Computed values

- P3-type NaVS2: r2SCAN meta-GGA ⟨ω_ph⟩ 209 1/cm, Debye temperature from the first moment of the phonon density of states 402 K, widest phononic band gap 0 1/cm, ZPVE 39.0 meV/atom, specific isochoric heat capacity c_v at T = 298 K 0.659 J/g·K
- SrCaMgSbAs (Cmc21): HSE06 hybrid DFT high-frequency dielectric constant 8.26, optical refractive index 2.87, birefringence magnitude 0.052, normal-incidence reflectance below the band gap 0.234, electronic dipole polarizability 24.1 Å³ per formula unit